Computed values

WPt9Ga2 (P4/mmm) by r2SCAN meta-GGA => states at the Fermi level per eV per atom of its element (W 5d) 1.51, states at the Fermi level per eV per atom of its element (Pt 5d) 0.43, states at the Fermi level per eV per atom of its element (Ga 4s) 0.012, states at the Fermi level per eV per atom of its element (Ga 4p) 0.080
ScCu₆Al₆ (No. 71) by r2SCAN meta-GGA => permittivity at 633 nm (ε1) -3.2, permittivity at 633 nm (ε2) 21
Cd2PaPuO8 (Cmmm) by r2SCAN meta-GGA => energy above hull 43 meV/atom, cohesive energy 5.29 eV/atom, density 8.00 g/cm³, formation energy with spin-orbit coupling -2.476 eV/atom
Sc6WSb2 (P-62m) by r2SCAN meta-GGA => interband ε2 (3 eV) 14, interband ε2 (5 eV) 7.3